First-principles data

Compound & Symmetry & System & Method & Remark & Result \\
\hline
Ba2ZrTiO6 & Fm-3m & - & PW91 & doubtful: the cell and its end members may not have kept one structure & mixing energy relative to BaZrO$_3$ and BaTiO$_3$ in the Pm$\bar{3}$m structure -1.408 meV atom⁻¹ \\
rhombohedral AgF$_4$La & R$\bar{3}$m & $\mathrm{F_{i}}^{×}$, 24-atom cell & PBE & - & calculated highest occupied to lowest unoccupied eigenvalue gap 0.000 eV \\